DFT results

Task: estimate the PBEsol result for SnZr3Ge4 in P-43m.
Answer: E_form 0.3 eV/atom

Q: What does r²SCAN give for CdLi2SiSe4 in I-4?
A: The E_form is -1.0 eV/atom.

Task: estimate the MACE-MPA-0 (machine-learned potential) result for lanthana in Pbcn.
Answer: E_form -3.6 eV/atom
In experiments on La2O3 (hexagonal, P-3m1), the formation enthalpy is -428.7 kcal/mol (298.15 K).

Task: estimate the MACE-MPA-0 (machine-learned potential) result for ordered In0.5Al0.5N in P3m1.
Answer: E_form -0.6 eV/atom